DFT results

orthorhombic Nb₃SiTe₆ (#62) | r2SCAN+rVV10 | ρ_calc 6.81 g/cm3 | E_compound − E_competing phases -2 meV per atom | E_coh 4.58 eV atom⁻¹ | density of states at the Fermi level 0.35 per eV per atom; vs experiment: density = 6.991 g/cm³ (orthorhombic, single crystal, calculated from X-ray cell)
P21/c ZrO2(110) on C2/c LuNbO4(010) | r2SCAN+rVV10 with HSE06 band edges | valence band lineup (ZrO₂ measured from LuNbO₄) 1.06 eV | conduction band lineup (ZrO₂ measured from LuNbO₄) 1.06 eV
SnF₃ (111) (Fm-3m)/HfO₂ (101) (P4₂/nmc) | r2SCAN+rVV10 | interfacial work of separation 1.13 J/m2 | minimum atom–atom distance between film and substrate 2.14 angstrom | dipole-induced potential shift at the interface -0.352 eV
Tl/BP (110) | r²SCAN | interface energy per unit area 1.66 J/m2